Simulation summary

r²SCAN+rVV10 run on bare Cu(111) surface, surface Cu atom (bonded to 9 Cu, and to In of the adsorbate; level with the adsorbate-free surface's top heavy atom; one of 3 alike) beside intact adsorbed InCp, coverage 1.14 per nm² finished: shortest bond length Cu-Cu = 2.48 Å, longest bond length Cu-Cu = 2.57 Å, bond length Cu-In (to the adsorbate) = 2.61 Å